Calculated properties

formula; space group; system; lab value; theory; valence band maximum below the vacuum level [eV]
diamond cubic Si; Fd-3m; (100)-oriented surface; ionisation energy = 5.3 eV (diamond, single crystal, (100) face, clean 2x1 reconstructed surface); r2SCAN; 5.1